{"compound": "MoPt3", "space_group": "Pmmn", "method": "r2SCAN", "formation energy from the elements [eV atom⁻¹]": -0.3}
{"compound": "BaLaFeNbO6", "space_group": "Cm", "method": "r2SCAN", "formation energy from the elements [eV atom⁻¹]": -3.0}
{"compound": "Ti6ZnSn", "space_group": "P4/mmm", "method": "PBEsol", "formation energy from the elements [eV atom⁻¹]": -0.2}
{"compound": "ScGe3O6H3", "space_group": "R3m", "method": "r2SCAN", "formation energy from the elements [eV atom⁻¹]": -1.5}
{"compound": "Ba2Pt", "space_group": "R-3m", "method": "HSE06", "remark": "doubtful: it includes the strain energy of another functional's geometry", "formation energy from the elements [eV atom⁻¹]": -0.7}
{"compound": "Cs4InCuAs2", "space_group": "C2/m", "method": "HSE06", "remark": "doubtful: it includes the strain energy of another functional's geometry", "formation energy from the elements [eV atom⁻¹]": -0.2}
{"compound": "C10H8BrNO2S", "space_group": "P-1", "method": "rVV10", "formation energy from the elements [eV atom⁻¹]": -0.1}
{"compound": "Cd3Hg3S2Se4", "space_group": "P3m1", "method": "LDA", "remark": "doubtful: it includes the strain energy of another functional's geometry", "formation energy from the elements [eV atom⁻¹]": -0.4}
{"compound": "FePt6Pd", "space_group": "Pmm2", "method": "PBEsol", "formation energy from the elements [eV atom⁻¹]": 0.0}
{"compound": "La2Zn5Al3", "space_group": "P-4m2", "method": "LDA", "remark": "doubtful: it includes the strain energy of another functional's geometry", "formation energy from the elements [eV atom⁻¹]": -0.4}
{"compound": "Ga2SnGeO7", "space_group": "Cm", "method": "r2SCAN", "formation energy from the elements [eV atom⁻¹]": -1.9}
{"compound": "calcium dioxide", "space_group": "Pa-3", "method": "r2SCAN", "formation energy from the elements [eV atom⁻¹]": -2.1, "experiment": "CaO2 (CaC2 type, I4/mmm): formation enthalpy -157.5 kcal/mol (298 K)"}
{"compound": "ordered InAs0.875Sb0.125", "space_group": "R3", "method": "PBEsol", "formation energy from the elements [eV atom⁻¹]": -0.1}
{"compound": "Ti4Mo", "space_group": "R-3m", "method": "PET-OMat-S (machine-learned potential)", "formation energy from the elements [eV atom⁻¹]": 0.0}
{"compound": "Rh4CoNiZn6", "space_group": "I4/mmm", "method": "MACE-MPA-0 (machine-learned potential)", "formation energy from the elements [eV atom⁻¹]": -0.3}
{"compound": "Rh2NiCuAl4", "space_group": "Amm2", "method": "LDA", "remark": "doubtful: it includes the strain energy of another functional's geometry", "formation energy from the elements [eV atom⁻¹]": -0.8}
{"compound": "Zr4Co2NiZn", "space_group": "R-3m", "method": "SevenNet-l3i5 (machine-learned potential)", "formation energy from the elements [eV atom⁻¹]": -0.3}
{"compound": "NiOBr", "space_group": "Pmmn", "method": "HSE06", "remark": "doubtful: it includes the strain energy of another functional's geometry", "formation energy from the elements [eV atom⁻¹]": -0.7}
{"compound": "ordered W0.5Mo0.5IrNi2", "space_group": "Amm2", "method": "r2SCAN", "formation energy from the elements [eV atom⁻¹]": -0.1}
{"compound": "BeHg2Te3", "space_group": "Cmc21", "method": "r2SCAN", "formation energy from the elements [eV atom⁻¹]": -0.3}
{"compound": "Ni2B3", "space_group": "P63/mmc", "method": "MS-B86bl", "formation energy from the elements [eV atom⁻¹]": 0.1}
{"compound": "RbKNaAs", "space_group": "P63mc", "method": "vdW-DF2", "remark": "doubtful: it includes the strain energy of another functional's geometry", "formation energy from the elements [eV atom⁻¹]": -0.5}
{"compound": "NbSnSe4", "space_group": "C2/m", "method": "PET-MAD-S 1.6 (machine-learned potential)", "remark": "doubtful: it includes the strain energy of another functional's geometry", "formation energy from the elements [eV atom⁻¹]": -0.6}
{"compound": "Sr6TaSe8", "space_group": "Fm-3m", "method": "SOGGA", "formation energy from the elements [eV atom⁻¹]": -1.7}
{"compound": "TiZr2C2", "space_group": "Immm", "method": "r2SCAN", "formation energy from the elements [eV atom⁻¹]": -0.8}
{"compound": "Cr3Sn", "space_group": "Pm-3n", "method": "HSE06", "formation energy from the elements [eV atom⁻¹]": 1.1}
{"compound": "Co3AgCu4In4", "space_group": "P3m1", "method": "PET-OMat-S (machine-learned potential)", "formation energy from the elements [eV atom⁻¹]": 0.2}
{"compound": "ZrTaW", "space_group": "Imma", "method": "PET-OMAD-S (machine-learned potential)", "formation energy from the elements [eV atom⁻¹]": 0.0}
{"compound": "Ca3Al3Ge2NbO14", "space_group": "P321", "method": "PBEsol", "formation energy from the elements [eV atom⁻¹]": -2.8}
{"compound": "Mo3Se2Te4", "space_group": "P-6m2", "method": "HSE06", "remark": "doubtful: it includes the strain energy of another functional's geometry", "formation energy from the elements [eV atom⁻¹]": -0.4}
{"compound": "MgV2TaO6", "space_group": "R3", "method": "r2SCAN", "formation energy from the elements [eV atom⁻¹]": -2.8}
{"compound": "C24H15F6O8NS8", "space_group": "P-1", "method": "r2SCAN+rVV10", "formation energy from the elements [eV atom⁻¹]": -0.3}